Computed values

At the OFR2 level, Ta2Mo (P4/nmm) shows a density of states within about 0.2 eV of the Fermi level of 0.910 states/eV per atom.